Simulation summary

SnGe in C2/m, at 8 GPa by LDA => lowest optical phonon at the zone centre (negative if imaginary) 34.71 cm⁻¹